Computed values

| Compound | Space group | Case | Functional | Remark | Result |
|---|---|---|---|---|---|
| monoclinic Pb2HgS3 | C2/m | (1 0 0) slab, 12.0 Å film | DFT-HSE06 | - | ionisation energy 5.0 eV |
| orthorhombic Sr4Ag | Fdd2 | (1 1 0) slab, 10.4 Å film | PET-OMat-S (machine-learned potential) | - | surface energy 0.3 J m-2 |
| orthorhombic MnPt6Zn5 | Cmmm | (0 1 0) slab, 12.0 Å film | DFT-HSE06 | not the ground state | calculated band gap 0.0 eV |
| orthorhombic TaRh2 | Pnma | (0 0 1) slab, 4.1 Å film | DFT-HSE06 | - | calculated band gap 0.0 eV |
| tetragonal SrScAs | I4/mmm | (1 0 0) slab, 4.4 Å film | DFT-r2SCAN | - | average nearest-neighbor distance 2.862 Å; film thickness measured between the outermost atomic centers 3.258 Å; smallest interatomic separation 2.681 Å |
| rhombohedral YSc2Pd4In | R-3m | (10-10) slab, 4.0 Å film | DFT-r2SCAN | - | DOS within ~0.2 eV of EF 0.686 states/eV per atom |
| GeSiS3 | P21/c | sheet, 2 layers | rVV10 | - | electron affinity (EA) 3.9 eV |
| orthorhombic GdPd2GaSi2 | Cmmm | - | DFT-PBEsol | - | energy relative to the composition-weighted average of GdPd2Ga3 and GdPd2Si3 in their P6/mmm forms -19.44 meV/atom; Hill-averaged Poisson ratio 0.307; aggregate compressional wave velocity VP 5.068 km/s; transverse elastic wave velocity in the polycrystal 2.675 km/s; Debye temperature from elastic wave velocities 350.6 K |
| InSbSe3 | - | freestanding sheet | r2SCAN+D4 | - | calculated maximum gap around the Fermi energy 1.000 eV; calculated energy of the lowest unoccupied state relative to the highest occupied state 1.000 eV |
| orthorhombic AgIn2SbTe2 | Cmc21 | (1 1 0) slab, 13.7 Å film | DFT-HSE06 | - | ionisation energy 4.8 eV |
| orthorhombic Mg3S2Se | Immm | (0 1 0) slab, 10.6 Å film | DFT-HSE06 | - | electron affinity (EA) 2.5 eV |
| cubic VRhSb | F-43m | (1 1 0) slab, 8.5 Å film | DFT (LDA) | - | DOS within ~0.2 eV of EF 0.741 states/eV per atom; near-EF spin polarization 79.60 %; largest on-site spin moment 1.871 μ_B |
| rhombohedral Y8GaP3Se4 | R-3m | - | r2SCAN+SOC | - | DOS within ~0.4 eV of EF 0.270 states/eV per atom |
| Co2FeIn | Immm | - | DFT-PBEsol | - | net spin moment 1.3 μ_B/atom |
| Ta2Ge | Pnma | - | r2SCAN-L | - | DOS within ~0.4 eV of EF 0.379 states/eV per atom |
| cubic perovskite BaFeO3 | - | Cs(Ba) center, 1 in 8 | DFT-PBEsol | - | total spin magnetic moment of the cell 28.38 μ_B; largest on-site spin moment 2.773 μ_B |
| trigonal TaSn3S7Se | P3m1 | Sb(Ta) center, 1 in 4 | HSE06+D3(BJ) | - | DOS within ~0.4 eV of EF 0.106 states/eV per atom |
| Mg4Cd6SeS3Te6 | C2 | - | DFT-PBEsol | - | electron effective mass m* 0.13 mₑ |
| tetragonal Ni4AgAl5 | P4/mmm | (1 0 1) slab, 11.3 Å film | DFT-HSE06 | - | electron work function 4.3 eV |
| trigonal AlGeO3 | P-31m | - | DFT (LDA) | - | harmonic average of the effective mass of holes over crystal directions 0.660 mₑ |
| orthorhombic Mn2IrO4 | Cmmm | - | SevenNet-0 (machine-learned potential) | - | V/N 13 Å³/atom |
| rhombohedral NiB4 | R-3m | N(B) center (7-fold site), 1 in 52 | SevenNet-l3i5 (machine-learned potential) | - | substitution energy E_sub 0.3 eV |
| TiW2Mn | - | (110) film, about 9 Å thick, with Zr for the outermost Ti | DFT-r2SCAN | - | DOS within ~0.2 eV of EF 0.762 states/eV per atom; near-EF spin polarization -14.06 %; largest on-site spin moment 2.889 μ_B |
| Zn5Cd3Hg2Se2Te8 | Pm | - | DFT-r2SCAN | - | calculated band gap 0.5 eV |
| tetragonal ordered Hf1.5Zr0.5Pd | P4mm | (1 1 0) slab, 6.9 Å film | DFT-r2SCAN | - | surface energy 2.0 J m-2 |
| trigonal Ag4CuIn | P3m1 | - | MACE-MPA-0 (machine-learned potential) | - | stiffness matrix element C44 25.47 GPa; Hill-averaged Poisson ratio 0.372; aggregate compressional wave velocity VP 3.306 km/s; transverse elastic wave velocity in the polycrystal 1.492 km/s; Debye temperature from elastic wave velocities 190.4 K |
| monoclinic ScHfAu4 | C2/m | (0 1 0) slab, 5.3 Å film | optB88-vdW | - | DOS within ~0.2 eV of EF 0.770 states/eV per atom |
| Mg3TaPd4 | P4/mmm | (110) surface, 6.2 Å film | HSE12s | - | DOS within ~0.2 eV of EF 0.378 states/eV per atom |
| monoclinic NdSc3O8 | Cm | - | DFT-HSE06 | - | net spin moment 0.2 μ_B/atom |
| CrCuAl | P4/nmm | - | DFT-r2SCAN | - | V/N 12 Å³/atom |
| B2 CoGa | Pm-3m | Cd substituting for Ga, 1 in 16 | DFT-PBEsol | - | DOS within ~0.4 eV of EF 0.591 states/eV per atom |
| orthorhombic LaPtGa2 | Cmcm | (1 0 0) slab, 8.7 Å film | r2SCAN+SOC | doubtful: it includes the strain energy of another functional's geometry | surface energy 1.2 J m-2 |